Computed values

* K3BAs2 [C2/c], Si on B's site: r2SCAN+rVV10 with HSE06 band edges FWHM at 300 K of the luminescence from hole capture by a centre of charge -1 0.41 eV
* Ga(IO3)3 [P6_3, #173], O vacancy defect (VO), Wyck. 6c, x/a = 0.05, y/b = 0.22, z/c = 0.89: r2SCAN with HSE06 band edges (remark: further charges may be stable) FWHM at 300 K of the luminescence from electron capture by a centre of charge +2 0.74 eV
* Al4GeO8 [C2/m, #12], Cr on the Al site (CrAl), Wyckoff 4i, at 0.46 0 0.29 in direct coordinates: r2SCAN with HSE06 band edges FWHM at 300 K of the luminescence from electron capture by a centre of charge +1 0.86 eV
* hexagonal BN, Si on the B site (SiB): r2SCAN+rVV10 with HSE06 band edges (remark: The perfect crystal gains by a distortion that a defect or a carrier set off in another calculation, so it is probably unstable at 0 K, and these numbers are for the undistorted form) FWHM at 300 K of the luminescence from hole capture by a centre of charge 0 0.66 eV
* ZnInGaO4 [R3m, #160], K on the In site (KIn): r2SCAN with HSE06 band edges (remark: further charges may be stable) FWHM at 300 K of the luminescence from electron capture by a centre of charge -1 0.56 eV
* BaZn2Si2O7 [Cmcm], Ba on Zn's site: r2SCAN with HSE06 band edges FWHM at 300 K of the luminescence from electron capture by a centre of charge +1 0.77 eV
* tellurite (TeO2), Sn on the Te site (SnTe): r2SCAN+rVV10 with HSE06 band edges (remark: further charges may be stable) FWHM at 300 K of the luminescence from hole capture by a centre of charge -2 0.60 eV
* BaHgSe2 [Pmc2_1, #26], Eu on the Hg site (EuHg), site 2b, x/a = 0.5, y/b = 0.14, z/c = 0.51: r2SCAN+rVV10 with HSE06 band edges FWHM at 300 K of the luminescence from electron capture by a centre of charge +1 0.23 eV
* zinc blende GeSi [F-43m, #216], Na on the Si site (NaSi): r2SCAN with HSE06 band edges FWHM at 300 K of the luminescence from hole capture by a centre of charge -1 0.26 eV
* Sr2DyNbO6 [P2_1/c, #14], Dy-on-Sr antisite defect (DySr): r2SCAN with HSE06 band edges (remark: further charges may be stable) FWHM at 300 K of the luminescence from hole capture by a centre of charge 0 0.66 eV
* β-Al2TiO5 [Cmcm], F on O's site, site 8f at 0 0.04 0.62: r2SCAN with HSE06 band edges FWHM at 300 K of the luminescence from hole capture by a centre of charge 0 0.62 eV
* CsPrS2 [R-3m, #166], Pr vacancy defect (VPr): r2SCAN+rVV10 with HSE06 band edges (remark: further charges may be stable) FWHM at 300 K of the luminescence from electron capture by a centre of charge -2 0.40 eV
* SrB2S4 [P21/c], S on B's site, site 4e at 0.27 0.73 0.82: r2SCAN with HSE06 band edges (remark: further charges may be stable) FWHM at 300 K of the luminescence from hole capture by a centre of charge -3 0.41 eV
* BaTiO3 [Amm2], Nb on Ti's site: DD-RSH-CAM (remark: further charges may be stable; By its imaginary polar vibration the perfect crystal would distort at 0 K, and these numbers are for the undistorted form) FWHM at 300 K of the luminescence from hole capture by a centre of charge 0 0.75 eV
* NaVO2F2 [P2_1, #4], O-on-F antisite defect (O_{F}), site at 0.12 1.0 0.89, multiplicity 2, Wyckoff letter a: r2SCAN with HSE06 band edges FWHM at 300 K of the luminescence from electron capture by a centre of charge 0 0.78 eV
* Föppl-structure Li2O2, C on the O site (CO): r2SCAN with HSE06 band edges (remark: further charges may be stable) FWHM at 300 K of the luminescence from electron capture by a centre of charge +1 1.03 eV